DFT results

Task: estimate the r²SCAN result for an In atom (bonded to 5 O; to 6 O without the defect; 3.33 Å from the defect) at an O vacancy holding one H (charge +1; as H on metal; the missing O was bonded to 2 In and 1 Zn; nearest metals In at 1.9 Å, In at 2.0 Å, In at 3.2 Å, Zn at 3.4 Å and In at 3.4 Å) in InGaZnO4 in a low-density amorphous state at 5.53 g/cm³ (remark: not checked against measurements; a learned potential made the glass; includes a lasting rearrangement of the glass; without the cell's charged background, about 0.2 eV higher per unit of positive charge; with the core hole its sign may differ).
Answer: initial-state In 1s binding energy relative to the average for indium in the defect-free film 0.40 eV and ΔEB(In 1s, initial state) with respect to the same site in the defect-free cell -0.04 eV

Task: estimate the r²SCAN result for an In atom (bonded to 5 O; 3.73 Å from the defect) at an O vacancy (charge +2; the missing O was bonded to 3 In and 1 Ga; nearest metals Ga at 2.2 Å, In at 2.3 Å, In at 2.4 Å, In at 2.5 Å and Zn at 3.2 Å) in In-Ga-Zn oxide (amorphous, 3:1:2 metal atomic ratio) (remark: not checked against measurements; a learned potential made the glass; without the cell's charged background, about 0.2 eV higher per unit of positive charge; with the core hole its sign may differ).
Answer: initial-state In 1s binding energy relative to the average for indium in the defect-free film 0.33 eV and ΔEB(In 1s, initial state) with respect to the same site in the defect-free cell 0.07 eV

Task: estimate the r²SCAN result for an In atom (neighbours O at 2.08, 2.09, 2.12, 2.17 and 2.22 Å; nearest metal Zn at 3.02 Å; 2.47 Å from the defect) at an O vacancy (charge +2; the missing O was bonded to 2 In and 2 Ga; nearest metals In at 2.2 Å, In at 2.5 Å, Ga at 2.5 Å, Ga at 2.6 Å and In at 3.0 Å) in amorphous In-Ga-Zn oxide (In:Ga:Zn = 2:1:1) (remark: not checked against measurements; a learned potential made the glass; includes a lasting rearrangement of the glass; without the cell's charged background, about 0.2 eV higher per unit of positive charge; with the core hole its sign may differ).
Answer: initial-state In 1s binding energy relative to the average for indium in the defect-free film 0.18 eV and ΔEB(In 1s, initial state) with respect to the same site in the defect-free cell 0.49 eV

Task: estimate the r²SCAN result for an In atom (bonded to 6 O; 2.96 Å from the defect) at interstitial H (charge -1; as H on metal; nearest metals In at 2.0 Å, In at 2.0 Å, In at 2.5 Å, In at 3.0 Å and Zn at 3.1 Å) in amorphous In-Ga-Zn oxide (In:Ga:Zn = 10:1:1) (remark: not checked against measurements; a learned potential made the glass; usually not the lowest form at this charge; without the cell's charged background, about 0.2 eV higher per unit of positive charge; with the core hole its sign may differ).
Answer: initial-state In 1s binding energy relative to the average for indium in the defect-free film -0.18 eV and ΔEB(In 1s, initial state) with respect to the same site in the defect-free cell -0.04 eV

Task: estimate the r²SCAN result for an In atom (bonded to 6 O; 3.75 Å from the defect) at interstitial H (charge -1; as H on metal; nearest metals In at 1.7 Å, Ga at 2.5 Å, Ga at 2.6 Å, Zn at 3.2 Å and Ga at 3.3 Å) in amorphous In-Ga-Zn oxide (In:Ga:Zn = 2:2:1) (remark: not checked against measurements; a learned potential made the glass; usually not the lowest form at this charge; includes a lasting rearrangement of the glass; without the cell's charged background, about 0.2 eV higher per unit of positive charge; with the core hole its sign may differ).
Answer: initial-state In 1s binding energy relative to the average for indium in the defect-free film -0.22 eV and ΔEB(In 1s, initial state) with respect to the same site in the defect-free cell -0.03 eV